{"compound": "ordered W0.5Mo0.5S1.5Se0.5", "space_group": "P3m1, no. 156", "system": "biaxially strained by -1.5% in the (0001) plane", "method": "PBE+D3(BJ)", "total (electronic + ionic) dielectric constant": 12.8}
{"compound": "Ta4WHfC6", "space_group": "P3m1, no. 156", "method": "PBEsol", "electronic DOS in a window of about ±0.4 eV centered on the Fermi energy [states/eV per atom]": 0.318}
{"compound": "C15 ZrW2", "system": "biaxially strained by +0.75% in the (001) plane", "method": "PBE", "density [g/cc]": 13.53, "average nearest-neighbor distance ⟨dNN⟩ [Å]": 2.854, "shortest bond length from W to its first coordination sphere [Å]": 2.704, "longest W–neighbour distance in the first coordination sphere [Å]": 2.724, "lattice strain perpendicular to the (001) planes [%]": -0.772, "experiment": "unstrained ZrW2 (Cu2Mg type, Fd-3m): density 14.31 g/cm³"}
{"compound": "GeS", "system": "two-dimensional crystal", "method": "PBE", "conduction band minimum below the vacuum level [eV]": 3.34}
{"compound": "CdNi2O4", "space_group": "Fd-3m, no. 227", "system": "FM ordering", "method": "PBE+U", "electronic DOS in a window of about ±0.4 eV centered on the Fermi energy [states/eV per atom]": 0.455, "near-EF spin polarization [%]": 99.75, "maximum site-projected spin moment [μB]": 1.366}
{"compound": "HfSiO4", "space_group": "Ima2, no. 46", "method": "PBE", "unit-cell parameter a [Å]": 5.587, "cell length b [Å]": 10.07, "unit-cell parameter c [Å]": 10.85, "density [g/cc]": 2.942, "average nearest-neighbor distance ⟨dNN⟩ [Å]": 1.729, "shortest bond length from Hf to its first coordination sphere [Å]": 1.917, "experiment": "HfSiO4 (hafnon (zircon type), I41/amd): density 6.97 g/cm³"}
{"compound": "Co2ZrSi2", "space_group": "I4/mmm, no. 139", "system": "biaxially strained by -1% in the (110) plane", "method": "PBE", "calculated energy gap [eV]": 0.00}
{"compound": "ordered SnS1.25Se0.75", "space_group": "Cm, no. 8", "method": "PBEsol", "heat of formation [eV per atom]": -0.41}
{"compound": "B2NAs", "space_group": "C2/m, no. 12", "method": "GFN1-xTB (tight binding)", "volume [Å3/atom]": 10.2}
{"compound": "SnSi4C5", "space_group": "R3m", "method": "GFN1-xTB (tight binding)", "volume [Å3/atom]": 11.7}
{"compound": "Zr2CN", "space_group": "Pmmm, no. 47", "method": "PBEsol", "electronic DOS in a window of about ±0.4 eV centered on the Fermi energy [states/eV per atom]": 0.258, "relative energy vs. C2/m ordering [meV per atom]": -1.455}
{"compound": "ordered Al2Hf0.5Ti0.5O5", "space_group": "Amm2, no. 38", "system": "biaxially strained by +1.2% in the (001) plane", "method": "r2SCAN", "longest O–neighbour distance in the first coordination sphere [Å]": 2.248}
{"compound": "Fe3NiC", "space_group": "Pm-3m, no. 221", "method": "r2SCAN", "total density of states (TDOS) at EF [states/eV per atom]": 0.679, "near-EF spin polarization [%]": -60.80, "maximum site-projected spin moment [μB]": 2.592}
{"compound": "rock-salt InN", "space_group": "Fm-3m", "system": "on the lattice of HfN", "method": "PBEsol", "calculated direct band gap [eV]": 1.917, "experiment": "unstrained InN (wurtzite, P63mc): band gap 0.7 eV (298 K, approximate)"}
{"compound": "Te", "space_group": "Pm-3m, no. 221", "method": "WC", "remark": "doubtful: it includes the strain energy of another functional's geometry", "structural energy difference relative to the P3121 form [meV per atom]": 25.47}
{"compound": "Cs2PbSnCl6", "space_group": "P4/m, no. 83", "method": "PBEsol", "volume [Å3/atom]": 33.7}
{"compound": "Al3P2As", "space_group": "Cc, no. 9", "method": "PBEsol", "density [g/cc]": 2.842, "average nearest-neighbor distance ⟨dNN⟩ [Å]": 2.382, "unit-cell parameter a [Å]": 6.780, "cell length b [Å]": 11.75, "unit-cell parameter c [Å]": 6.779, "lattice parameter β (conventional cell) [deg]": 109.4}
{"compound": "AuIn2", "space_group": "R3m, no. 160", "system": "uniaxial strain ∥ [0001]: -0.75%", "method": "PBE", "avg. transverse strain εT [%]": 0.424}
{"compound": "SnPbS4", "space_group": "I-4, no. 82", "method": "LDA", "volume [Å3/atom]": 25.7}
{"compound": "ScCdInO4", "space_group": "Imma, no. 74", "system": "uniaxial strain ∥ [100]: -3%", "method": "PBE", "unit-cell parameter a [Å]": 6.279, "cell length b [Å]": 6.556, "unit-cell parameter c [Å]": 9.399, "density [g/cc]": 5.771, "average nearest-neighbor distance ⟨dNN⟩ [Å]": 2.160, "shortest bond length from In to its first coordination sphere [Å]": 2.193}
{"compound": "Sn3Si", "space_group": "P3m1", "method": "rVV10", "electronic DOS in a window of about ±0.2 eV centered on the Fermi energy [states/eV per atom]": 0.123}
{"compound": "L10 FeNi", "space_group": "P4/mmm", "system": "-1% biaxial strain in the (001) plane", "method": "EAM (force field)", "lowest optical phonon frequency at Γ (imaginary shown as negative) [1/cm]": 365.9}
{"compound": "Ni3Cu3Sn2", "space_group": "Amm2", "system": "-4.5% biaxial strain in the (001) plane", "method": "PBE", "volume [Å3/atom]": 13.3}
{"compound": "SnSi2O6", "space_group": "C2, no. 5", "system": "biaxially strained by -0.75% in the (001) plane", "method": "PET-OMAD-S (machine-learned potential)", "strain-induced change in total energy [meV per atom]": 0.317, "direction-averaged in-plane stress σip (positive for tension) [GPa]": -0.452}
{"compound": "Co3Ag3Sn2", "space_group": "Pmm2, no. 25", "method": "PBEsol", "electronic DOS in a window of about ±0.2 eV centered on the Fermi energy [states/eV per atom]": 1.091, "near-EF spin polarization [%]": -62.17, "maximum site-projected spin moment [μB]": 1.409}
{"compound": "NbGe2", "space_group": "Fddd", "method": "SCAN", "remark": "doubtful: it includes the strain energy of another functional's geometry", "heat of formation [eV per atom]": -0.36, "experiment": "NbGe2 (P6222): formation enthalpy -20.8 kcal/mol (298 K)"}
{"compound": "AuSn2", "space_group": "Fm-3m", "method": "PBEsol", "electronic DOS in a window of about ±0.2 eV centered on the Fermi energy [states/eV per atom]": 0.542}
{"compound": "GaAlBAs3", "space_group": "P3m1, no. 156", "method": "PBE", "remark": "without LO-TO splitting", "maximum zone-center phonon frequency (no LO-TO splitting) [1/cm]": 613}
{"compound": "HfNb2N3", "space_group": "I4/mmm, no. 139", "method": "PBE", "c-axis resistivity scaling figure of merit (ρ0λ) [10⁻¹⁶ Ω m²]": 37.68}
{"compound": "Na2LiNi3O6", "space_group": "P-1, no. 2", "system": "biaxially strained by -1.5% in the (010) plane", "method": "PBEsol", "unit-cell parameter a [Å]": 2.940, "cell length b [Å]": 6.119, "unit-cell parameter c [Å]": 6.514, "density [g/cc]": 4.902, "average nearest-neighbor distance ⟨dNN⟩ [Å]": 1.958, "shortest bond length from Na to its first coordination sphere [Å]": 2.201}
{"compound": "ScCuTi2O6", "space_group": "I-42m, no. 121", "method": "MACE-MPA-0 (machine-learned potential)", "lowest optical phonon frequency at Γ (imaginary shown as negative) [1/cm]": -256.4}
{"compound": "VGe3", "space_group": "Pm-3n, no. 223", "system": "uniaxial strain ∥ [111]: -0.75%", "method": "PBEsol", "net spin moment [Bohr magnetons per atom]": 0.38}